Computed values

Task: estimate the r2SCAN+rVV10 result for mercury(II) bromide (HgBr2) (Fd-3m).
Answer: ΔH_f -0.52 eV/atom
Experiment gives HgBr2 (orthorhombic, Cmc21) a formation enthalpy of -169 kJ/mol.

Q: What does phonons at Γ and the response to a field (r2SCAN+rVV10) give for GeS (R-3m) (temperature: 300, bands: hse06, carriers: holes, doping: 19)?
A: The zero-frequency dielectric constant ε(0) given to AMSET is 22.7 and the effective PO phonon energy ħω_PO is 39 meV.

Q: What does DFT (r2SCAN) give for the (210) half-Heusler PtLuSb surface?
A: The E_surf is 1.40 J m-2.

Task: estimate the DFT (r2SCAN) result for the (10-11) surface of Sc3ZrTc8 (P3m1).
Answer: E_surf 2.54 J m-2

Task: estimate the DFT (r2SCAN) result for BaCaSiO3CN2 (Cc).
Answer: modulus of rigidity (G) 18 GPa and Young's modulus 48 GPa

Q: What does Meep, on r2SCAN with the gap of HSE06 give for Bi7La9O16Se8 (Amm2)?
A: The flat-lens zone efficiency at λ = 633 nm is 69 %.

Q: What does r2SCAN+rVV10 give for CdEuCaSb2 (Cmc2_1) (remark: the magnetic order is undecided)?
A: The largest site-resolved magnetic moment is 6.87 Bohr magnetons, the volume magnetization μ_0M is 0.53 T and the energy by which FM order is favored over the best competing order is 1 meV per magnetic atom.

Q: What does linear response in r2SCAN give for CoNi3Si8 (Pm-3m)?
A: The electron-phonon mass enhancement parameter λ is 0.16.

Q: What does Boltzmann transport with scattering in proportion to the density of states (r2SCAN's bands fitted to HSE06's, with spin-orbit coupling) give for ZrIBr (Cm) (temperature: 900, bands: hse06, doping: 19)?
A: The thermopower at n = 10¹⁹ cm⁻³ and T = 900 K with a scattering rate proportional to the density of states is -453 μV K⁻¹ and the thermopower at 900 K for 10¹⁹ cm⁻³ hole doping with a scattering rate proportional to the density of states is 390 μV K⁻¹.

Task: estimate the r2SCAN, intrinsic part, bands filled at 300 K result for Ta4O (P2/c).
Answer: spin Hall conductivity (r2SCAN) -651 ħ/e S/cm and r²SCAN intrinsic SHC for a spin current polarized along its flow direction 249 ħ/e S/cm

Q: What does r2SCAN+rVV10 give for Al2GeSe (Pmc2_1)?
A: The calculated band-gap energy is 1.09 eV.

Q: What does hybrid DFT (HSE06) give for LaAl3B4O12 (R32)?
A: The net magnetic moment μ is 0.00 μB per atom.